First-principles data

When H in place of one Si atom 3.1 Å below the Ni-terminated δ-Ni2Si(100) surface (axes b < a < c, H sits at the side of the vacancy, whose formation is included) is calculated with rev-vdW-DF2 (remark: this method missed its lab check on pure metals), the impurity segregation energy, E(this site) − E(same site type 3.5 Å deep) is 0.29 eV. We ran HSE06 on r²SCAN geometries (VASP) on an interstitial Li atom at the I3 (T2) SF on (0001) in hexagonal germanium (Ge) (P63/mmc) (charge +1) (remark: not checked against measurements) and found that its segregation energy at the most favorable site in or next to the fault (negative if bound) is 0.024 eV. When Os substituting for Zr at the I2 intrinsic stacking fault on (0001) in hexagonal zirconium (Zr) (P63/mmc) is calculated with RPBE on r²SCAN geometries (remark: not checked against measurements; a lower structure may be missing; may be too low, as whole planes slid), the segregation energy at the site closest to the fault plane (negative = bound) is 0.108 eV and the minimum segregation energy among sites near the fault, negative if attractive is -0.167 eV. When Al-terminated θ-CuAl2(001) with one Cu atom 1.0 Å below the surface replaced by Sc (Sc relaxes off the site) is calculated with RPBE on rescaled rev-vdW-DF2 geometries (remark: the same calculation in rev-vdW-DF2 missed its lab check on pure metals; a whole plane shifted sideways, so it may depend on the slab's size; reference state: in this small cell a structure with slid planes lies lower), the impurity segregation energy, E(this site) − E(same site type 3.5 Å deep) is -0.98 eV. We ran RPBE on rescaled rev-vdW-DF2 geometries on a single cobalt solute atom on a substitutional site 0.7 Å below the (10-10) surface of ruthenium (remark: the same calculation in rev-vdW-DF2 missed its lab check on pure metals; its moment differs between functionals, so its structure may too; reference state: its moment differs between functionals, so its structure may too; reference state: a lower magnetic state may have been missed) and found that its impurity segregation energy, E(this site) − E(same site type 4.6 Å deep) is -0.21 eV. When substitutional H at the Co site 0.1 Å below the Co/Si-terminated CoSi(100) surface (H sits at the side of the vacancy, whose formation is included) is calculated with rev-vdW-DF2 (remark: this method missed its lab check on pure metals), the impurity segregation energy, E(this site) − E(same site type 4.3 Å deep) is -1.36 eV. When bismuth on a silver site at a coherent twin boundary (CTB) on (111) in cubic silver (Ag) (Fm-3m) is calculated with r²SCAN (VASP) (remark: not checked against measurements), the segregation energy at the site closest to the fault plane (negative = bound) is -0.028 eV. When Pd substituting for Ti at the cation-centred (111) coherent twin boundary in cubic titanium nitride (TiN) (Fm-3m) is calculated with r2SCAN (remark: not checked against measurements; the reference site may not be converged; a lower structure may be missing), the segregation energy at the site closest to the fault plane (negative = bound) is -0.535 eV and the Δγ per 1% of sites (dilute random solution estimate) is 0.4 mJ/m². When Nb in place of one Al atom in the top plane of the Al-terminated NiAl(100) surface is calculated with RPBE on rescaled rev-vdW-DF2 geometries (remark: the same calculation in rev-vdW-DF2 missed its lab check on pure metals), the impurity segregation energy, E(this site) − E(same site type 5.7 Å deep) is -0.41 eV. We ran r²SCAN (VASP) on substitutional Te on the N site at the (111) intrinsic stacking fault in cubic aluminum nitride (AlN) (F-43m) (charge +1) (remark: not checked against measurements; uncertain by about 0.02 eV from the potential step across the fault) and found that its dopant segregation energy at the site closest to the fault plane, taken from the side of the polar fault with the lower dopant energy, negative values meaning segregation is favored is 0.617 eV and its minimum segregation energy over sites near the planar fault, for the side of the polar fault on which the defect has the lower energy, negative if bound to the fault is -0.250 eV. We ran r²SCAN (VASP) on Na interstitial at the (111) intrinsic stacking fault in cubic carbon (C) (Fd-3m) (charge +1) (remark: not checked against measurements) and found that its segregation energy at the lowest-energy site in the fault (negative = bound) is -3.147 eV. We ran r2SCAN on Pt substituting for Hf at the cation-centred (111) coherent twin boundary in cubic hafnium nitride (HfN) (Fm-3m) (remark: not checked against measurements; the reference site may not be converged; a lower structure may be missing) and found that its segregation energy at the site closest to the fault plane (negative = bound) is 0.402 eV, its minimum segregation energy among sites near the fault, negative if attractive is 0.276 eV and its Δγ per 1% of sites (dilute random solution estimate) is 22.9 mJ/m².